DFT results

alpha-Al2O3 [#167], Se_O defect, charge 0, atom: Al with 5 O at 1.77 to 2.12 Å and 1 Se at 2.15 Å, 2.2 Å from the defect by HSE06 ΔSCF on r2SCAN geometries (remark: such values missed their lab check, which had only other elements) → Al 2p core-level shift (CLS) referenced to the ideal bulk crystal -0.53 eV